RbMg4P2As (space group P4/mmm) was studied in PET-OMat-S (machine-learned potential), where its E_f equals -0.6 eV atom⁻¹.
Within r²SCAN, NbPt2Ta7 (space group Amm2) is found to have an E_f of -0.2 eV atom⁻¹.
Within HSE06, Ga3Sb2 (space group P-3m1) (remark: doubtful: it includes the strain energy of another functional's geometry) is found to have an E_f of 0.0 eV atom⁻¹.
Within SOGGA11, SrAgAsO4 (space group Cmcm) (remark: doubtful: it includes the strain energy of another functional's geometry) is found to have an E_f of -1.3 eV atom⁻¹.
InTeZn5 (space group P4/mmm) was studied in OFR2, where its E_f equals 0.1 eV atom⁻¹.
Within HSE06, HfSiTi (space group I4/mmm) (remark: doubtful: it includes the strain energy of another functional's geometry) is found to have an E_f of -0.8 eV atom⁻¹.
Within rMS-RPBEl, LaPt4Zn2 (space group I4/mmm) (remark: doubtful: it includes the strain energy of another functional's geometry) is found to have an E_f of -0.6 eV atom⁻¹.
Within HSE06, Mg6NTl2 (space group Fm-3m) is found to have an E_f of -0.2 eV atom⁻¹.
Within PBEsol, InMg4Pd (space group I422) is found to have an E_f of -0.3 eV atom⁻¹.
Within PBEsol, Ca6S2SeTe3 (space group C2) is found to have an E_f of -1.9 eV atom⁻¹.
Within RPA@r2SCAN, MgZnO2 (space group R-3m) is found to have an E_f of -2.3 eV atom⁻¹.
Within PBEsol, AuLuTe2 (space group R-3m) is found to have an E_f of -0.7 eV atom⁻¹.
Hf2PtZr (space group P4/mmm) was studied in rSCAN, where its E_f equals -0.6 eV atom⁻¹.
La2HfZrGe2 (space group Immm) was studied in r²SCAN, where its E_f equals -0.7 eV atom⁻¹.
Within PET-OMAD-S (machine-learned potential), Ca4CdSrTe6 (space group C2/m) is found to have an E_f of -1.4 eV atom⁻¹.
monocalcium aluminate (space group P2_1/m) was studied in r2SCAN+rVV10, where its E_f equals -3.4 eV atom⁻¹. As measured, CaAl2O4 (monoclinic, P21/c) has a formation enthalpy of -2323 kJ/mol.